Simulation summary

Calculations on WMo2 (P-3m1) (+2.4% uniaxial strain along [0001], other dimensions held) with PBEsol yield an average nearest-neighbour interatomic distance of 2.724 Å, a shortest W nearest-neighbour distance of 2.726 Å and a longest center-to-vertex distance in the W coordination polyhedron of 2.785 Å.

With PBEsol, we obtain for a sheet of Mo3S4Te2 (+1.6% uniaxial strain along a shortest lattice vector, other dimensions held) an average nearest-neighbour interatomic distance of 2.457 Å, a z_max − z_min of the atomic positions of 3.501 Å, a shortest Mo nearest-neighbour distance of 2.372 Å and a longest center-to-vertex distance in the Mo coordination polyhedron of 2.702 Å.

With PBE, we obtain for Sn2GeSiO8 (Cmm2) (+2% biaxial strain parallel to (001), zero out-of-plane strain) an average nearest-neighbour interatomic distance of 1.904 Å, a shortest O nearest-neighbour distance of 1.814 Å and a longest center-to-vertex distance in the O coordination polyhedron of 2.092 Å.

With PBE, we obtain for NbWCN (P3m1) (+2.4% biaxial strain in the (0001) plane, other dimensions held) an average nearest-neighbour interatomic distance of 2.222 Å, a shortest N nearest-neighbour distance of 2.186 Å and a longest center-to-vertex distance in the N coordination polyhedron of 2.371 Å.

With PBEsol, we obtain for a sheet of VHfS2Se2 (+2% uniaxial strain along a shortest lattice vector, other dimensions held) an average nearest-neighbour interatomic distance of 2.453 Å, a z_max − z_min of the atomic positions of 3.067 Å, a shortest Hf nearest-neighbour distance of 2.485 Å and a longest center-to-vertex distance in the Hf coordination polyhedron of 2.664 Å.

Calculations on a 2D sheet of Fe2PCl (uniaxial strain of +1% parallel to the shortest primitive vector, no Poisson relaxation) with PBEsol (remark: doubtful) yield an average nearest-neighbour interatomic distance of 2.292 Å and a shortest Fe nearest-neighbour distance of 2.261 Å.

Calculations on ScAl3O6 (R-3) (at the lattice parameters of GaAl3O6) with PBEsol yield an average nearest-neighbour interatomic distance of 1.842 Å and an average of the 6 shortest interatomic distances from the Sc site of 2.048 Å.

With PBEsol, we obtain for ZnB4Ge (Pmmm) (at the lattice parameters of ZnB4Sn) an average nearest-neighbour interatomic distance of 2.050 Å and an average of the 12 shortest interatomic distances from the Ge site of 2.608 Å.

With r2SCAN, we obtain for LaIr3 (R-3m) (uniaxial strain ε = +2% along [1-100]) (remark: doubtful: the cells may differ in a second way, such as a distortion that only some of them made, so their differences needn't come from the stated change) an average nearest-neighbour interatomic distance of 2.745 Å, a shortest Ir nearest-neighbour distance of 2.609 Å, a longest center-to-vertex distance in the Ir coordination polyhedron of 2.796 Å and a mean ε_trans of -0.726 %.

Calculations on AlB3N4 (Pm) (shear strain of +1.8% between the [100] and [010] directions) with PBEsol yield an average nearest-neighbour interatomic distance of 1.540 Å, a shortest Al nearest-neighbour distance of 1.822 Å and a longest center-to-vertex distance in the Al coordination polyhedron of 1.948 Å.

With PBEsol, we obtain for HfZrN2 (C2/m) (shear strain of +3.6% between the [100] and [010] directions) an average nearest-neighbour interatomic distance of 2.224 Å, a shortest Zr nearest-neighbour distance of 2.241 Å and a longest center-to-vertex distance in the Zr coordination polyhedron of 2.325 Å.

Calculations on bromellite (BeO) (shear strain of +3.38% between the [0001] and [11-20] directions) with PBEsol yield an average nearest-neighbour interatomic distance of 1.638 Å, a shortest Be nearest-neighbour distance of 1.638 Å and a longest center-to-vertex distance in the Be coordination polyhedron of 1.655 Å.

With PBE, we obtain for PbSnSSe (Pmm2) (-2.25% biaxial strain parallel to (001), zero out-of-plane strain) an average nearest-neighbour interatomic distance of 2.848 Å, a shortest S nearest-neighbour distance of 2.744 Å and a longest center-to-vertex distance in the S coordination polyhedron of 3.331 Å.

Calculations on Ga6NP5 (C222) (+2.4% biaxial strain in the (001) plane, other dimensions held) with PBE yield an average nearest-neighbour interatomic distance of 2.273 Å, a shortest P nearest-neighbour distance of 2.376 Å and a longest center-to-vertex distance in the P coordination polyhedron of 2.439 Å.

With PBEsol, we obtain for Ga2AlAs3 (Cm) (at the lattice parameters of Ga2AlP3) an average nearest-neighbour interatomic distance of 2.358 Å and an average of the 4 shortest interatomic distances from the As site of 2.360 Å.

With PBE, we obtain for TiMo2NbO8 (Cmm2) (on the lattice of TiV2NbO8) an average nearest-neighbour interatomic distance of 1.925 Å and an average of the 6 shortest interatomic distances from the Mo site of 1.986 Å.

Calculations on ScAl2GaO6 (R3) (shear strain of +2.25% between the [1-100] and [0001] directions) with r2SCAN yield an average nearest-neighbour interatomic distance of 1.895 Å, a shortest Al nearest-neighbour distance of 1.854 Å and a longest center-to-vertex distance in the Al coordination polyhedron of 1.999 Å.

With r2SCAN, we obtain for HfTi7Si7Ge (Pm) (+4.5% biaxial strain parallel to (001), zero out-of-plane strain) an average nearest-neighbour interatomic distance of 2.558 Å, a shortest Ge nearest-neighbour distance of 2.549 Å and a longest center-to-vertex distance in the Ge coordination polyhedron of 2.903 Å.

Calculations on Zn3As2 (Ia-3) (+2% biaxial strain in the (001) plane, other dimensions held) with PBE yield an average nearest-neighbour interatomic distance of 2.505 Å, a shortest As nearest-neighbour distance of 2.490 Å and a longest center-to-vertex distance in the As coordination polyhedron of 2.615 Å.

Calculations on YBiCr2O6 (R3) (at the lattice parameters of BiSbCr2O6) with PBE yield an average nearest-neighbour interatomic distance of 2.093 Å and an average of the 6 shortest interatomic distances from the Y site of 2.270 Å.

With LDA, we obtain for Te (Pm-3m) (shear strain of +2.25% between the [100] and [001] directions) an average nearest-neighbour interatomic distance of 3.131 Å, a shortest Te nearest-neighbour distance of 3.131 Å and a longest center-to-vertex distance in the Te coordination polyhedron of 3.131 Å.

With PBE, we obtain for a 2D sheet of Hf2TiSe3Te3 (strained +0.5% along both in-plane axes) an average nearest-neighbour interatomic distance of 2.700 Å, a z_max − z_min of the atomic positions of 3.525 Å, a shortest Se nearest-neighbour distance of 2.585 Å and a longest center-to-vertex distance in the Se coordination polyhedron of 2.695 Å.

With PBEsol, we obtain for Si6GeSn5 (Cm) (+4.5% shear strain between [010] and [001]) an average nearest-neighbour interatomic distance of 2.461 Å, a shortest Sn nearest-neighbour distance of 2.569 Å and a longest center-to-vertex distance in the Sn coordination polyhedron of 2.836 Å.

Calculations on Ni2As2S3Se3 (R3) (at the lattice parameters of Ni2P2S3Se3) with r2SCAN+rVV10 yield an average nearest-neighbour interatomic distance of 2.365 Å and an average of the 4 shortest interatomic distances from the As site of 2.575 Å.

With PBEsol, we obtain for YSi2TaO8 (I-4m2) (+3% shear strain between [001] and [110]) an average nearest-neighbour interatomic distance of 1.719 Å, a shortest Si nearest-neighbour distance of 1.625 Å and a longest center-to-vertex distance in the Si coordination polyhedron of 1.647 Å.

Calculations on Hf3ZrO8 (I-42m) (+3% biaxial strain in the (100) plane, other dimensions held) with PBE yield an average nearest-neighbour interatomic distance of 2.078 Å, a shortest Zr nearest-neighbour distance of 2.085 Å and a longest center-to-vertex distance in the Zr coordination polyhedron of 2.085 Å.

Calculations on SrPbRu2O6 (I-42m) (+2.4% biaxial strain in the (100) plane, other dimensions held) with PBE yield an average nearest-neighbour interatomic distance of 2.155 Å, a shortest Sr nearest-neighbour distance of 2.630 Å and a longest center-to-vertex distance in the Sr coordination polyhedron of 2.852 Å.

Calculations on GaScBN3 (P3m1) (on the lattice of GaAlBN3) with PBE yield an average nearest-neighbour interatomic distance of 1.724 Å and an average of the 4 shortest interatomic distances from the Sc site of 1.959 Å.

With PBE, we obtain for Ba2TiNbO6 (P4/mmm) (+2% biaxial strain parallel to (001), zero out-of-plane strain) an average nearest-neighbour interatomic distance of 2.215 Å, a shortest Nb nearest-neighbour distance of 2.031 Å and a longest center-to-vertex distance in the Nb coordination polyhedron of 2.079 Å.

With PBEsol, we obtain for ZnNi3O4 (R-3m) (+2% biaxial strain parallel to (0001), zero out-of-plane strain) an average nearest-neighbour interatomic distance of 2.108 Å, a shortest Ni nearest-neighbour distance of 2.108 Å and a longest center-to-vertex distance in the Ni coordination polyhedron of 2.108 Å.

Calculations on Ag4Cu3Al (Pmm2) (+3% biaxial strain parallel to (100), zero out-of-plane strain) with r2SCAN yield an average nearest-neighbour interatomic distance of 2.688 Å, a shortest Ag nearest-neighbour distance of 2.720 Å and a longest center-to-vertex distance in the Ag coordination polyhedron of 2.933 Å.

With PBE, we obtain for Mn2STe (R3m) (shear strain of +0.75% between the [0001] and [11-20] directions) an average nearest-neighbour interatomic distance of 2.496 Å, a shortest S nearest-neighbour distance of 2.400 Å and a longest center-to-vertex distance in the S coordination polyhedron of 2.488 Å.